Simulation summary

With GGA-PBE, we obtain for rhombohedral N2PbTi (#166) (external pressure of 6 GPa) a cell length a of 3.157 Å, a c of 17.77 Å, a crystallographic density Dx of 9.191 g/cm^3, an average distance from each atom to its closest neighbor of 2.242 Å, a distance from lead to the closest atom in its first coordination shell of 2.628 Å and a maximum first-shell Pb–neighbour separation r_max of 2.628 Å. Calculations on cubic FeNi6Pt (#225) ([111] axis strained by -4.5%, remaining dimensions unchanged) with GGA-PBEsol yield an average distance from each atom to its closest neighbor of 2.435 Å, a distance from nickel to the closest atom in its first coordination shell of 2.435 Å and a maximum first-shell Ni–neighbour separation r_max of 2.510 Å. With PET-OMAD-S+D3(BJ) (machine-learned potential), we obtain for anatase-type stannic oxide (#141) a lowest ω_opt(Γ) (< 0 if imaginary) of 143.8 cm⁻¹. Calculations on monoclinic O6Si2Sn (#5) (external pressure of 6 GPa) with r²SCAN yield a cell length a of 8.652 Å, a unit-cell parameter b of 4.609 Å, a c of 5.522 Å, a crystallographic density Dx of 4.086 g/cm^3, an average distance from each atom to its closest neighbor of 1.646 Å and a distance from silicon to the closest atom in its first coordination shell of 1.602 Å. Calculations on trigonal ordered W0.75Mo0.25Se1.5Te0.5 (#156) with LDA yield a theoretical minimum direct band gap of 1.141 eV. With MACE-MPA-0 (machine-learned potential), we obtain for tetragonal CoNa5O2S (#123) (remark: without LO-TO splitting) a top zone-centre optical mode of 657 cm⁻¹. Calculations on Hf2Zr3TiN6 (P3m1) with WC yield a DOS within ~0.4 eV of EF of 0.335 states/eV per atom. With GGA-PBE, we obtain for monoclinic ordered Ga0.4Al0.6 (#12) ((001)-plane biaxial strain: -3.6%) a volume per atom of 17.0 Å3/atom. Calculations on trigonal ordered Cd0.5Zn0.5Se (#156) ((0001)-plane biaxial strain: -0.5%) with WC yield a volume per atom of 25.5 Å3/atom. With GGA-PBE, we obtain for orthorhombic InLiO6Sn2 (#25) a CBM effective mass of 0.22 m_0. With GGA-PBE, we obtain for orthorhombic Mo2W5 (#69) ((001)-plane biaxial strain: -3%) a maximum first-shell Mo–neighbour separation r_max of 2.771 Å and an εzz (z normal to the (001) plane) of 2.464 %. With r²SCAN, we obtain for monoclinic ordered Sn0.5Ge0.5O2 (#12) (constrained to the SnSiO4 lattice) (remark: doubtful) a directional harmonic mean hole mass ⟨1/mh*⟩⁻¹ of 3.040 m_0. With GGA-PBE, we obtain for 3C-gallium(III) phosphide an isotropic Poisson ratio (VRH) of 0.227, a Vickers hardness (empirical model) of 7.732 GPa, a longitudinal wave velocity of the polycrystalline aggregate of 6.009 km/s, a polycrystalline transverse sound velocity of 3.572 km/s and a Debye temperature from elastic constants of 428.0 K. When GaP (F-43m) is measured, the Poisson's ratio is 0.31 (single crystal), the Knoop hardness is 964 kgf/mm² (zincblende), the longitudinal speed of sound is 6.33 km/s, the transverse speed of sound is 3.75 km/s and the Debye temperature is 456 K (zincblende). With HSE, we obtain for an atomically thin sheet of In2PbTe4 (constrained to the PbBi2Te4 lattice) a theoretical minimum direct band gap of 1.053 eV. With Stillinger-Weber (force field), we obtain for monoclinic S5TeZn6 (#8) a lowest ω_opt(Γ) (< 0 if imaginary) of 71.94 cm⁻¹. With PBE+D3(BJ), we obtain for monoclinic ordered WSe0.25Te1.75 (#6) ((001)-plane biaxial strain: -1.5%) a maximum first-shell Se–neighbour separation r_max of 2.669 Å and an εzz (z normal to the (001) plane) of 2.100 %.